compound  system  method  remark  mean length of the stretching bonds [Å]
(101) surface of α-cristobalite SiO2 with 4.9 Q³ silanols/nm²  band of the O-H stretch of hydrogen-bonded OH bonded to Si (the lower in wavenumber of 2 such; one mode per cell) at the reacting site after the step O-H* + Hf(OiPr)4 → O-Hf(OiPr)3* + iPrOH, 1.6 nm² cell  rev-vdW-DF2  the product may have lower forms  1.002